Q: What does LDA give for ordered In₀.₅Ga₀.₅As [No. 156]?
A: The formation enthalpy is -0.25 eV per atom.

Q: What does SCAN+rVV10 give for YMo₂Si₂C [No. 123]?
A: The formation enthalpy is -0.47 eV per atom.

Task: estimate the LDA result for MgScNi₄ [No. 216] (remark: doubtful: it includes the strain energy of another functional's geometry).
Answer: formation enthalpy -0.45 eV per atom

Task: estimate the PET-OMAD-S (machine-learned potential) result for WVN [P2/m].
Answer: formation enthalpy -0.63 eV per atom